First-principles data

With DFT-r2SCAN, we obtain for a (110)-oriented film of CaS2Y (about 11 Å thick ({100} on the underlying cubic axes), with Cd for the outermost Ca) an electronic DOS in a window of about ±0.2 eV centered on the Fermi energy of 0.317 states/eV per atom.

With DFT-HSE06, we obtain for the (100) face of tetragonal BH4K (7.0 Å film) a slab thickness between the outermost nuclei of 6.584 Å and a shortest nearest-neighbor distance of 1.221 Å.

With DFT-PBEsol, we obtain for the (010) face of GeSi2Sn3 (Cm) (4.2 Å film, hydrogen-capped) a γ (relative to bulk and molecular H2) of 0.298 J/m².

With DFT (LDA), we obtain for substitutional Ti on the In site in AlGaInSb3 (P2) (1 in 4) a total magnetic moment per cell of 0.917 μB and a largest local spin magnetic moment μ_spin of 0.720 μB.

With DFT-r2SCAN, we obtain for the (010) face of IrNi5 (Cm) (5.1 Å film) a magnetic moment per atom of 0.89 Bohr magnetons per atom.

With SCAN, we obtain for PdPt3Se3Te5 (R3) (remark: doubtful: it includes the strain energy of another functional's geometry) a formation energy per atom of -0.32 eV per atom.

Calculations on the (010) face of ordered WGe0.5Si1.5 (P21/m) (9.1 Å film) with r²SCAN+SOC (remark: doubtful) yield an electronic DOS in a window of about ±0.2 eV centered on the Fermi energy of 0.480 states/eV per atom.

With DFT-PBEsol, we obtain for ordered MgS0.25Te0.75 (Cm) a mean atomic volume of 30.4 A^3/atom.

Calculations on substitutional Mn on the Fe site (next to 8 Fe and 4 Ge) in ordered Fe3Ge0.5Si0.5 (P4/mmm) (1 in 24) with DFT-PBEsol yield an electronic DOS in a window of about ±0.4 eV centered on the Fermi energy of 0.912 states/eV per atom, a spin polarization around the Fermi energy of -46.25 %, a total magnetic moment per cell of 49.67 μB and a largest local spin magnetic moment μ_spin of 2.320 μB.

With DFT-r2SCAN, we obtain for substitutional S on the O site (site 3 of 5) in BaO3Ti (C2221) (1 in 18) a unit-cell edge length a of 5.852 Å, a cell parameter along the b axis of 10.01 Å, a unit-cell edge length c of 14.28 Å, an average nearest-neighbor distance at the 2-coordinate dopant site of 2.469 Å and an atomic volume change ΔΩ/Ω_0 of 4.689 %.

Calculations on FeNb8 (Fmmm) with DFT-HSE06 (remark: doubtful: it includes the strain energy of another functional's geometry) yield a formation energy per atom of 0.15 eV per atom.

With r²SCAN+SOC, we obtain for a neutral In vacancy (site 2 of 3) in In3Al2N3As2 (Cm) (30-atom cell, from the pure elements) (remark: doubtful: it includes the strain energy of another functional's geometry) an energy of formation of 4.09 eV.

With DFT-r2SCAN, we obtain for NbRhP (Pnma) a unit-cell edge length a of 6.349 Å, a cell parameter along the b axis of 3.746 Å and a unit-cell edge length c of 7.155 Å.

With rVV10, we obtain for Br2PtSe2 (C2/m) a polycrystalline shear modulus in the Voigt-Reuss-Hill approximation of 16.88 GPa, a polycrystalline Young's modulus (Hill) of 43.53 GPa and a ν_VRH of 0.289.

Calculations on the (001) face of Ge2Sc (Cmcm) (9.4 Å film) with DFT-PBEsol yield a surface energy per unit area of 1.35 J/m².

Calculations on substitutional Pt on the Si site in β-SiZr (Cmcm) (1 in 12) with DFT-HSE06 yield an electronic DOS in a window of about ±0.4 eV centered on the Fermi energy of 0.351 states/eV per atom.